crystal & case & functional & remark & result \\
\hline
pristine Cu(111) & reaction Ru(EtCp)2 → Ru(EtCp)* + EtCp* (Ru(EtCp)2 = bis(ethylcyclopentadienyl)ruthenium) at a full inhibitor layer of 1-hexene (bound by BuCHCH2 → C6H11* + ½ H2; 2.7 per nm²), less one molecule per cell,, A = 1.48 nm², P = 10 Pa & transition-state theory on rev-vdW-DF2//r²SCAN+rVV10 & not checked against measurements; from a constrained structure, not a true saddle; the inhibitors move aside, over an unknown barrier; with estimated vibrations & log10 of the first-order rate constant for reaction of the adsorbed species, in s⁻¹, at 250 °C -4.7 \\
amorphous MoO$_{3}$ with 4.1 OH per nm² (a model of molybdenum's native oxide) on which MoF$_{6}$ has reacted with a surface O-H* to give O-MoF$_{5}$* and HF & H2 adsorbed, cell footprint 1.46 nm² & transition-state theory on ωB97M-V//r²SCAN+rVV10 & not checked against measurements; one patch of a glass that a learned potential made; the precursor's own reaction is doubtful & log10 of the rate constant for non-dissociative desorption in s⁻¹ at 150 °C 12.5; log10 of the rate constant for non-dissociative desorption in s⁻¹ at 250 °C 12.5; log10 of the rate constant for non-dissociative desorption in s⁻¹ at 350 °C 12.5; log10 of the rate constant for non-dissociative desorption in s⁻¹ at 450 °C 12.5 \\
OH-terminated amorphous Al$_{2}$O$_{3}$ (7.2 OH nm⁻²) & reaction O-[C4H12NSi]* + WF6 → O-WF5* + [C4H12NSi]F at a full inhibitor layer of bis(dimethylamino)dimethylsilane (bound by SiMe2(NMe2)2 + H* → SiC4H12N* + C2H7N; 1.8 per nm²), A = 1.11 nm², P = 10 Pa & transition-state theory on r²SCAN+rVV10 & not checked against measurements; an unconfirmed saddle; one patch of a glass that a learned potential made; the slab has a lower form; with estimated vibrations & log10 of the pre-exponential factor for the reaction from the adsorbed state in s⁻¹ at 400 °C 10.6; log10 of the first-order rate constant for reaction of the adsorbed species, in s⁻¹, at 400 °C 2.0 \\
pristine Ru(0001) & reaction CH3S* + H2O → MeSH + OH* at a full inhibitor layer of methanethiol (bound by MeSH → CH3S* + ½ H2; 6.3 per nm²), A = 1.57 nm², P = 10 Pa & transition-state theory on optB88-vdW//r²SCAN+rVV10 & r2SCAN+rVV10 missed its lab check on layers' densities and losses & activation energy from the local Arrhenius slope for gaseous product desorption at 250 °C 0.93 eV; lg(k$_{des}$/s⁻¹) for gaseous product desorption, T = 250 °C 8.4 \\
pristine W(110) & MoCl5 adsorbed on a full inhibitor layer of phenol (bound by phenol → C6H5O* + ½ H2; 2.7 per nm²), cell footprint 1.48 nm² & transition-state theory on rev-vdW-DF2//r²SCAN+rVV10 & not checked against measurements; with estimated vibrations & molecular desorption activation energy from the local Arrhenius slope at 400 °C 1.58 eV; log10 of the rate constant for non-dissociative desorption in s⁻¹ at 250 °C 3.4; log10 of the rate constant for non-dissociative desorption in s⁻¹ at 400 °C 6.8; log10 of the rate constant for non-dissociative desorption in s⁻¹ at 550 °C 9.0 \\
pristine Mo(110) & MoO2Cl2 adsorbed on a full inhibitor layer of CF3C2H4SH (bound by CF3C2H4SH → C3H4SF3* + ½ H2; 5.9 per nm²), cell footprint 1.54 nm² & rev-vdW-DF2//r²SCAN+rVV10 & not checked against measurements; it binds more strongly between the inhibitors; its electronic state is in doubt & molecular adsorption energy (negative if bound) -0.23 eV \\
Si(100)-(2×1), with one H on each dimer atom, carrying the product of Mo(PhEt)2 → Mo(PhEt)* + PhEt (with further changes of bonds) & reaction MoH2(PhEt)* + H2 → MoH2(H2)* + PhEt, 1.18 nm² cell, gas at 10 Pa & transition-state theory on rev-vdW-DF2//r²SCAN+rVV10 & not checked against measurements; a lower path may exist; the precursor's own reaction is doubtful; the products lie above the transition state & Arrhenius activation energy of the surface reaction starting from the adsorbed state at 250 °C 1.80 eV; log10 of the first-order rate constant for reaction of the adsorbed species, in s⁻¹, at 250 °C -6.0; log10 of the reactive sticking probability at 250 °C -23.6 \\
chlorinated ($\bar{1}$11) surface of monoclinic HfO$_{2}$ with terminal and bridging Cl coverages of 2.3 and 6.9 nm⁻², respectively & reaction Cl* + MoF6 → F* + MoF5Cl, cell footprint 1.31 nm² & rev-vdW-DF2//r²SCAN+rVV10 & r2SCAN+rVV10 missed its lab check on barriers; includes the strain of a crowded layer; the saddle covers only part of the step & ΔE‡ (from the adsorbed state) 0.94 eV; transition-state energy relative to the separated reactants 0.69 eV \\
OH-terminated amorphous SiO$_{2}$ (4.1 OH nm⁻²) & reaction [C8H17O3P]H* + Hf(NMe2)4 → [C8H17O3P]Hf(NMe2)3* + HNMe2 (Hf(NMe2)4 = tetrakis(dimethylamido)hafnium) at a full inhibitor layer of octylphosphonic acid (bound by OctPO3H2 + OH* → PC8H18O3* + H2O; 4.1 per nm²), less one molecule per cell,, A = 1.45 nm², P = 10 Pa & transition-state theory on ωB97M-V//r²SCAN+rVV10 & not checked against measurements; a higher saddle may lie on the way; an unconfirmed saddle; one patch of a glass that a learned potential made; the reference layer relaxed to a lower form; the separated products may be too high; the slab has a lower form; with estimated vibrations & log₁₀ of the net reaction rate per surface site (s⁻¹) at 150 °C, side reactions ignored 3.8; log₁₀ of the net reaction rate per surface site (s⁻¹) at 250 °C, side reactions ignored 2.6; log₁₀ of the net reaction rate per surface site (s⁻¹) at 350 °C, side reactions ignored 1.8 \\
TiN(100) (clean surface) & reaction InMe3 → C3H8In* + H* (by C-H scission, on the surface's metal atoms; InMe3 = trimethylindium) at a full inhibitor layer of butanethiol (bound by BuSH → C4H9S* + ½ H2; 5.6 per nm²), less one molecule per cell,, cell footprint 1.78 nm² & optB88-vdW//r²SCAN+rVV10 & not checked against measurements; from a constrained structure, not a true saddle; its electronic state is in doubt; the reference layer relaxed to a lower form & ΔE‡ (from the adsorbed state) 2.70 eV \\
amorphous WO$_{3}$ with an OH density of 4.1 nm⁻², as a model of native W oxide & MoCl5 adsorbed on a full inhibitor layer of acetic acid (bound by AcOH + OH* → C2H3O2* + H2O; 3.4 per nm²), less one molecule per cell,, cell footprint 1.46 nm² & transition-state theory on optB88-vdW//r²SCAN+rVV10 & not checked against measurements; one patch of a glass that a learned potential made; with estimated vibrations & molecular desorption activation energy from the local Arrhenius slope at 400 °C 1.09 eV; log10 of the rate constant for non-dissociative desorption in s⁻¹ at 250 °C 7.0; log10 of the rate constant for non-dissociative desorption in s⁻¹ at 400 °C 9.4; log10 of the rate constant for non-dissociative desorption in s⁻¹ at 550 °C 10.9 \\
hydroxylated monoclinic ZrO2(-111), with 4.5 bridging OH per nm² & bis(acetylacetonato)dicarbonylruthenium adsorbed, 1.33 nm² cell, gas at 10 Pa & transition-state theory on optB88-vdW//r²SCAN+rVV10 & not checked against measurements; crowded by its periodic images; includes a rearrangement of the surface; the adsorbed molecule has a nearly broken bond & base-10 logarithm of the equilibrium fractional coverage of the intact adsorbate at 250 °C, without reactions 0.0 \\
hydroxylated rutile SnO2(110), with 4.7 terminal OH and 4.7 bridging OH per nm² & reaction O-H* + Ru(dmbd)(CO)3 → O-Ru(CO)3(dmbd·H)* (Ru(dmbd)(CO)3 = tricarbonyl(2,3-dimethylbutadiene)ruthenium), 1.29 nm² cell & HSE06-D3(BJ)//r²SCAN+rVV10 & r2SCAN+rVV10 missed its lab check on barriers; other bonds change too; sensitive to the slab's thickness; the saddle may be that of another motion & ΔE‡ (from the adsorbed state) 1.22 eV; transition-state energy relative to the separated reactants 0.51 eV \\
Si$_{0.5}$Ge$_{0.5}$(100):OH,H with OH on Si and H on Ge in each dimer, alternating sides along the row & HfCl4 adsorbed on a full inhibitor layer of (dimethylamino)trimethylsilane (bound by SiMe3(NMe2) + H* → SiC3H9* + C2H7N; 3.3 per nm²), less one molecule per cell,, cell footprint 1.22 nm² & transition-state theory on ωB97M-V//r²SCAN+rVV10 & not checked against measurements; one random arrangement of the alloy; with estimated vibrations & molecular desorption activation energy from the local Arrhenius slope at 250 °C 1.34 eV; log10 of the rate constant for non-dissociative desorption in s⁻¹ at 150 °C 2.0; log10 of the rate constant for non-dissociative desorption in s⁻¹ at 250 °C 5.0; log10 of the rate constant for non-dissociative desorption in s⁻¹ at 350 °C 7.1 \\
pristine Pt(111) & H2O adsorbed on a full inhibitor layer of acetic acid (bound by AcOH → C2H3O2* + ½ H2; 7.2 per nm²), cell footprint 1.67 nm² & transition-state theory on r²SCAN+rVV10 & this method missed its lab check on layers' densities and losses; includes a rearrangement of the surface & molecular desorption activation energy from the local Arrhenius slope at 250 °C 0.56 eV; log10 of the pre-exponential for desorption of the adsorbed molecule without reaction, in s⁻¹, at 250 °C 16.0; log10 of the rate constant for non-dissociative desorption in s⁻¹ at 150 °C 9.3; log10 of the rate constant for non-dissociative desorption in s⁻¹ at 250 °C 10.6; log10 of the rate constant for non-dissociative desorption in s⁻¹ at 350 °C 11.4; log10 of the rate constant for non-dissociative desorption in s⁻¹ at 450 °C 12.0 \\
β-Si$_{3}$N$_{4}$(0001) with 6.0 OH/nm² and 6.0 NH/nm² & reaction Mo(PhEt)2 → Mo(PhEt)* + PhEt (Mo(PhEt)2 = bis(ethylbenzene)molybdenum), cell footprint 1.50 nm² & r²SCAN+rVV10 & the slab has a lower form & lower bound on the imaginary frequency of the transition state 67 cm⁻¹ \\
hydroxylated (0001) surface of hexagonal La$_{2}$O$_{3}$ with 10.0 OH groups per nm² & tricarbonyl(trimethylenemethane)ruthenium adsorbed, A = 1.20 nm², P = 10 Pa & transition-state theory on ωB97M-V//r²SCAN+rVV10 & not checked against measurements; includes a rearrangement of the surface; the slab has a lower form; the surface has many forms, and lower ones may exist & base-10 logarithm of the equilibrium fractional coverage of the intact adsorbate at 250 °C, without reactions -6.8 \\